DFT results

r²SCAN gives YCuS₂ [P3m1, No. 156] a magnetization M of 0.00 μ_B/atom. phonons alone in PBEsol, at 300 K gives D019 MoRh₃ [P6₃/mmc, No. 194] a 300 K mean free path of conduction electrons of 6.7 nm. PET-OMat predicts that NaCl-type zirconium monoarsenide has a thermal pressure coefficient at 300 K from a machine-learning potential of 4.97 MPa/K. r²SCAN predicts that SrZnAl3 [I4mm] has a λ⟨ω²⟩ of 172.4 meV² and a r2SCAN logarithmically averaged phonon energy ħω_log of 20.7 meV.